{"formula": "NaTh3Bi2Sb2", "sg": "R-3m", "xc": "r2SCAN+rVV10", "E_f [eV atom⁻¹]": -0.79}
{"formula": "Mo₂MnB₄", "sg": "Immm", "xc": "r2SCAN, from the Fermi surface", "average plasma frequency [eV]": 3.38}
{"formula": "Ag6CdZn", "sg": "Fm-3m", "xc": "PBEsol, at 300 K with vibrations", "PBEsol volume at room temperature including vibrational effects [Å^3/atom]": 16.97}
{"formula": "SrCaPb", "sg": "Pnma", "xc": "r²SCAN", "electron effective mass m* [mₑ]": 0.26}
{"formula": "β-potassium bismuth sulfide", "xc": "r2SCAN+rVV10", "density [g/cm³]": 4.83, "decomposition energy (negative if stable) [meV/atom]": -74, "cohesive energy per atom [eV atom⁻¹]": 3.36}
{"formula": "In₂GaAlO₆", "sg": "Cm", "xc": "r²SCAN", "E_f [eV atom⁻¹]": -2.25}
{"formula": "(110) NaCl-type tin selenide surface", "xc": "r2SCAN+rVV10", "specific surface energy [J/m^2]": 0.36}
{"formula": "AgScS₂", "sg": "Pnma", "xc": "r²SCAN", "density [g/cm³]": 4.51, "decomposition energy (negative if stable) [meV/atom]": 16, "cohesive energy per atom [eV atom⁻¹]": 4.61}
{"formula": "HfNb₂C₃", "sg": "P3̄m1", "case": "wavelength: 633, thickness: 10", "xc": "PBEsol, from the optical spectrum", "intraband plasma frequency [eV]": 5.50}
{"formula": "HgGaBSe₄", "sg": "I4̄", "xc": "r2SCAN+rVV10", "average volume per atom [Å^3/atom]": 23.4}
{"formula": "potassium pentafluorodistannate(II) (KSn₂F₅)", "sg": "I4/mmm", "xc": "HSE06", "computed Eg [eV]": 4.36}
{"formula": "BaCd₂As₂", "sg": "P3̄m1", "xc": "r²SCAN", "E_f [eV atom⁻¹]": -0.79}
{"formula": "Zr₂PtZn", "sg": "Fm3̄m", "xc": "r²SCAN", "hyperbolic bandwidth [eV]": 0.00, "C*ab": 12, "CIE L*": 67, "red–green coordinate a*": 12, "b*": 2, "lowest principal plasma energy [eV]": 4.75}
{"formula": "SrGa2HBr5", "sg": "P212121", "xc": "r²SCAN", "density [g/cm³]": 3.70, "decomposition energy (negative if stable) [meV/atom]": 33, "cohesive energy per atom [eV atom⁻¹]": 3.04}
{"formula": "marcasite-type osmium diphosphide", "case": "temperature: 300", "xc": "PBEsol", "largest principal value of the PBEsol BTE lattice thermal conductivity tensor at room temperature [W m-1 K-1]": 46.65, "PBEsol lattice thermal conductivity along the least conductive direction at room temperature [W m-1 K-1]": 41.90, "ratio of highest to lowest directional phonon thermal conductivity at room temperature calculated with PBEsol": 1.1, "average lattice thermal conductivity of the isotopically pure crystal at room temperature (BTE, PBEsol) [W m-1 K-1]": 44.81, "mean frequency-normalised phonon broadening at room temperature from Boltzmann transport with the PBEsol functional [%]": 0.5, "fraction of lattice thermal conductivity due to wave-like tunneling at room temperature from the Boltzmann transport equation with PBEsol [%]": 0.0}
{"formula": "SrCaPt", "sg": "Pnma", "xc": "r²SCAN", "solar absorptance of a flat surface [%]": 43, "Q_LSP (−ε′/ε″) at 633 nm": 0.74, "R(633 nm) [%]": 65, "T_vis (daylight, 10 nm thick film) [%]": 45}